Computed values

At the r2SCAN+U level, NaNi2P3O10 (space group #11) shows an average Bader charge of Na of 0.89 e, an average Bader charge of Ni of 1.45 e, an average Bader charge of P of 3.88 e and an average Bader charge of O of -1.54 e.
According to r2SCAN+rVV10, C15H14O2 (space group #2) has an average Bader charge of C of 0.08 e, an average Bader charge of H of 0.09 e and an average Bader charge of O of -1.20 e.
At the r2SCAN level, Sr2AmO4 (space group #55) shows an average Bader charge of Sr of 1.57 e, an average Bader charge of Am of 2.26 e and an average Bader charge of O of -1.35 e.
At the r2SCAN level, PtCuZn4 (space group #12) shows an average Bader charge of Pt of -1.06 e, an average Bader charge of Cu of -0.08 e and an average Bader charge of Zn of 0.29 e.
According to r2SCAN, Pd8Sn2Bi (space group #71) has an average Bader charge of Pd of -0.28 e, an average Bader charge of Sn of 0.81 e and an average Bader charge of Bi of 0.61 e.
According to r2SCAN, YCm5N6 (space group C2/m) has an average Bader charge of Y of 1.96 e, a Bader partial charge averaged over Cm sites of 1.74 e and an average Bader charge of N of -1.78 e.
According to r2SCAN, Ca3Au2 (space group #148) has an average Bader charge of Ca of 1.32 e and an average Bader charge of Au of -1.98 e.
At the r2SCAN+rVV10 level, InSb2S4I (space group #12) shows an average Bader charge of In of 1.43 e, an average Bader charge of Sb of 1.26 e, an average Bader charge of S of -0.87 e and an average Bader charge of I of -0.48 e.
At the r2SCAN+rVV10 level, Mn2CrSe6 (space group C2/m) shows an average Bader charge of Mn of 1.13 e, an average Bader charge of Cr of 1.22 e and an average Bader charge of Se of -0.58 e.
At the r2SCAN level, Ta13Sn3 (space group #38) shows an average Bader charge of Ta of 0.17 e and an average Bader charge of Sn of -0.72 e.
According to r2SCAN+rVV10, AuCl (space group #141) has an average Bader charge of Au of 0.33 e and an average Bader charge of Cl of -0.33 e.
According to r2SCAN+rVV10, C7H14ClN10O6Sm (space group P-1) has an average Bader charge of Sm of 2.33 e, an average Bader charge of C of 1.14 e, an average Bader charge of O of -1.27 e, an average Bader charge of N of -0.63 e, an average Bader charge of H of 0.32 e and an average Bader charge of Cl of -0.76 e.